formula	space group	system	functional	remark	result
intermetallic Au3AgCu2	P4/mmm, No. 123	-	DFT-PBEsol	-	density of states within about 0.2 eV of the Fermi level 0.271 states/eV per atom
ordered Sn0.5Ge0.5S0.25Te0.75	R3m, No. 160	-	DFT-PBEsol	-	calculated smallest direct gap 0.283 eV
lutetium scandium vanadium oxide (LuScV2O8)	I-4, No. 82	-	DFT-PBEsol	-	calculated band gap 2.5 eV
Al2SeSI2	P-1, No. 2	-	HSE12+SOC	-	calculated band gap 3.0 eV
intermetallic ZnPt2In	Pmm2, No. 25	biaxially strained by +1% in the (010) plane, cell otherwise fixed	rMS-RPBEl	-	calculated band gap 0.0 eV
magnesium tantalum nitride (Mg2TaN3)	C2/c, No. 15	-	DFT-PBEsol	-	hole mass (harmonic mean over directions) 0.594 m_e; shear modulus (Hill average) 73.09 GPa; Young's modulus (Hill average) 189.2 GPa; Poisson's ratio (Hill average) 0.295; longitudinal speed of sound in a polycrystal 6.384 km/s; transverse speed of sound in a polycrystal 3.445 km/s
c-Na3PSe4	-	-	PBEsol+D3(BJ)	-	calculated band gap 1.2 eV
cubic antiperovskite Ca3AuN	-	-1.2% uniaxial strain parallel to [001]	hybrid DFT (HSE06)	without LO-TO splitting	highest zone-center phonon frequency 354 cm-1
ordered In2.5Ga0.5S4	I-4, No. 82	external pressure of 2 GPa	HISS	-	calculated band gap 0.0 eV
In4GeO8	C2/m, No. 12	-	DFT (LDA)	doubtful	hole mass (harmonic mean over directions) 4.325 m_e
magnesium scandium sulfide (Mg3ScS4)	Cmmm, No. 65	-	r²SCAN+rVV10	-	volume 18 Å³/atom
intermetallic CuPdIn	C2/m, No. 12	-	SG4	-	density of states within about 0.2 eV of the Fermi level 0.394 states/eV per atom
Ta3Mo5	P-4m2	-	r²SCAN+SOC	-	formation energy -0.1 eV/atom
hcp Hf	P63/mmc	-	HSEsol	-	density of states within about 0.2 eV of the Fermi level 0.494 states/eV per atom; mean Fermi velocity 5.509 10⁵ m/s
LuWO4	P2/c	at 10 GPa	hybrid DFT (HSE06)	doubtful: the run may have ended in a false, metastable or unconverged electronic or spin state	density of states within about 0.4 eV of the Fermi level 0.219 states/eV per atom
intermetallic Co4CuAgAl2	Cmmm, No. 65	(001)-plane biaxial strain: +4.5%	PBEsol+DMFT	-	largest lasting moment of a d shell in the paramagnet 1.078 μB; largest instantaneous moment of a d shell 1.645 μB; mass enhancement of the quasiparticles 3.634